Simulation summary

Task: estimate the r2SCAN+rVV10 result for the W(110)/TaN-terminated ε-TaN-structured TaN(11−21) interface.
Answer: work of separation (WoS) 3.61 J/m2, effective work of adhesion min(W_sep, 2γ_metal) 3.61 J/m2, angle of contact 94.5 deg and equilibrium interface separation deq 2.02 Å

Task: estimate the DFT-r2SCAN result for Ca2HfGeO6 (space group Cmc21).
Answer: E_form -3.07 eV atom⁻¹

Q: What does DFT-PBEsol give for ZrTiAl6 (space group P4/mmm)?
A: The magnetic moment per atom is 0.00 μB per atom.

Task: estimate the r2SCAN+rVV10 result for Fm-3m HoAs(100) on Cmcm NaAlF4(010) (remark: this method failed a lab check: work of separation).
Answer: work of interfacial separation 0.295 J/m2

Q: What does r2SCAN with HSE06 band edges give for Mo3Si on Si(111)?
A: The ΦBn is 0.625 eV and the ΦBp is 0.494 eV.

Q: What does r2SCAN+rVV10 give for Ga4Ti5O16 (space group C2/m) (partner: Cu(001))?
A: The interfacial adhesion work W_adh with Cu(001) at the r²SCAN+rVV10 level is 0.91 J/m2, the r2SCAN+rVV10 wetting ratio with Cu(001) is 0.22 and the interface energy with Cu(001) (r2SCAN+rVV10) is 1.89 J/m2.

Task: estimate the r2SCAN+rVV10 result for K2S(110) [Fm-3m] on KPrS2(0001) [R-3m], coincidence cell 2.
Answer: work of interfacial separation 0.480 J/m2, closest atomic contact across the interface 2.95 Å and interface dipole 1.77 eV

Q: What does a dielectric-dependent hybrid+SOC give for PbZr0.5Hf0.5O3/Ca0.5Pb0.5ZrO3 on PrScO3(001) (remark: this method failed a lab check: barrier for electrons)?
A: The electron barrier from PbZr0.5Hf0.5O3 into Ca0.5Pb0.5ZrO3 is 1.69 eV.

Task: estimate the r2SCAN+rVV10 with HSE06 band edges result for a film of PtP2(100) [Pa-3] on FeP2(101) [Pnnm].
Answer: hole barrier from PtP2 into FeP2 0.0952 eV and electron barrier from FeP2 into PtP2 0.238 eV

Task: estimate the DFT-r2SCAN result for HoPtBe (space group Pnma).
Answer: D_calc 12.04 g/cm3 and total DOS at the Fermi energy 0.457 per eV per atom

Task: estimate the r2SCAN+rVV10 result for P4/nmm BiOCl(001) on Pnma PbCl2(100).
Answer: work of interfacial separation 0.379 J/m2, closest atomic contact across the interface 2.93 Å and interface dipole 0.0611 eV

Q: What does r2SCAN+rVV10 with HSE06 band edges give for WTeS on MoSTe (remark: this method failed a lab check: barrier for holes)?
A: The hole barrier from MoSTe into WTeS is 1.19 eV.

Q: What does HSE06+SOC give for the Si0.4375Ge0.5625–Si heterointerface grown on Si(001)?
A: The electron barrier from Si0.4375Ge0.5625 into Si is -0.196 eV, the hole barrier from Si0.4375Ge0.5625 into Si is 0.586 eV, the theoretical energy gap of Si0.4375Ge0.5625 is 0.733 eV and the theoretical energy gap of Si is 1.12 eV.

Q: What does r2SCAN+rVV10 give for V3Si(100) [Pm-3n] on CaO(100) [Fm-3m] (remark: this method failed a lab check: work of separation)?
A: The work of interfacial separation is 1.68 J/m2.

Task: estimate the a dielectric-dependent hybrid+SOC result for the Ca0.5Pb0.5TiO3–NaSbO3 heterointerface grown on LaAlO3(001).
Answer: hole barrier from Ca0.5Pb0.5TiO3 into NaSbO3 2.69 eV, theoretical energy gap of Ca0.5Pb0.5TiO3 2.05 eV and theoretical energy gap of NaSbO3 4.08 eV

Task: estimate the DFT-r2SCAN result for Sc3P (space group Pnma).
Answer: D_calc 3.34 g/cm3, decomposition energy ΔEd (compound minus competing phases) -2 meV/atom, cohesive energy 4.76 eV atom⁻¹ and total DOS at the Fermi energy 0.53 per eV per atom

Task: estimate the r2SCAN with HSE06 band edges result for the a-HfO2/La3Pt interface (remark: a learned potential made the glass; doubtful).
Answer: ΦBp 4.57 eV

Task: estimate the r2SCAN+rVV10 result for the ML MoSe2/MoSi2(110) interface.
Answer: unrelaxed work of separation W_sep 0.754 J/m2, interfacial separation d_int 2.85 Å, contact work function 4.14 eV and change in E_vac after adding the 2D layer 0.193 eV

Q: What does r2SCAN+rVV10 with HSE06 band edges give for Fm-3m K2S(111) on P63/mmc BN(0001)?
A: The hole barrier from K2S into BN is 2.69 eV and the electron barrier from BN into K2S is 0.529 eV.

Task: estimate the r2SCAN+rVV10 result for NaMgF3(001) [Pnma] on LiTaO3(11-20) [R3c].
Answer: work of interfacial separation 2.19 J/m2, closest atomic contact across the interface 1.99 Å and interface dipole -1.24 eV

Task: estimate the DFT-HSE06 result for Tl3Sr2YO8 (space group P21/m).
Answer: theoretical band gap 2.05 eV

Task: estimate the r2SCAN+rVV10 result for monolayer HfS2 on RuO2(110).
Answer: unrelaxed work of separation W_sep 0.329 J/m2, interfacial separation d_int 2.43 Å, contact work function 5.50 eV and change in E_vac after adding the 2D layer 0.0236 eV

Task: estimate the a dielectric-dependent hybrid+SOC result for Sr0.5Ca0.5SnO3/AgTaO3 on SrTiO3(001) (remark: this method failed a lab check: barrier for electrons).
Answer: electron barrier from Sr0.5Ca0.5SnO3 into AgTaO3 -0.420 eV

Q: What does r2SCAN+rVV10 give for Li2S(110) [Fm-3m] on CsPbBr3(010) [Pnma], coincidence cell 2?
A: The work of interfacial separation is 0.654 J/m2, the closest atomic contact across the interface is 2.46 Å and the interface dipole is -0.667 eV.

Task: estimate the HSE06+SOC result for the Al0.1875Ga0.8125N–Al0.6875Ga0.3125N heterointerface grown on Al0.1875Ga0.8125N(0001).
Answer: electron barrier from Al0.1875Ga0.8125N into Al0.6875Ga0.3125N 0.615 eV, theoretical energy gap of Al0.1875Ga0.8125N 3.60 eV and theoretical energy gap of Al0.6875Ga0.3125N 4.54 eV

Q: What does r2SCAN+rVV10 with HSE06 band edges give for a film of NaCl(100) [Fm-3m] on BN(0001) [P63/mmc]?
A: The hole barrier from NaCl into BN is -0.685 eV and the electron barrier from BN into NaCl is 0.483 eV.

Task: estimate the r2SCAN+rVV10 result for Sr2PdO3(001) [Immm] on Ac2O3(0001) [P-3m1].
Answer: work of interfacial separation 1.21 J/m2, closest atomic contact across the interface 2.44 Å and interface dipole -1.61 eV

Q: What does HSE06+SOC give for the In0.5625Al0.0625Ga0.375As–In0.5625Al0.3125Ga0.125P heterointerface grown on InP(001)?
A: The electron barrier from In0.5625Al0.0625Ga0.375As into In0.5625Al0.3125Ga0.125P is 0.689 eV, the hole barrier from In0.5625Al0.0625Ga0.375As into In0.5625Al0.3125Ga0.125P is 0.414 eV, the theoretical energy gap of In0.5625Al0.0625Ga0.375As is 0.691 eV and the theoretical energy gap of In0.5625Al0.3125Ga0.125P is 1.79 eV.

Task: estimate the HSE06+SOC result for In0.9375Ga0.0625As/In0.875Al0.125P on AlAs0.25Sb0.75(001).
Answer: electron barrier from In0.9375Ga0.0625As into In0.875Al0.125P 0.627 eV, hole barrier from In0.9375Ga0.0625As into In0.875Al0.125P 0.305 eV, theoretical energy gap of In0.9375Ga0.0625As 0.321 eV and theoretical energy gap of In0.875Al0.125P 1.25 eV

Task: estimate the DFT-r2SCAN result for a (110) slab of V3P (space group I-4).
Answer: work function φ 3.78 eV

Task: estimate the r2SCAN+rVV10 result for MgO(100) [Fm-3m] on RbSmO2(0001) [R-3m].
Answer: work of interfacial separation 0.124 J/m2, closest atomic contact across the interface 4.18 Å and interface dipole 0.257 eV

Q: What does r2SCAN+rVV10 give for Zn(0001) [P63/mmc] on ZnS(100) [F-43m] (remark: this method failed a lab check: work of separation)?
A: The work of interfacial separation is 0.681 J/m2.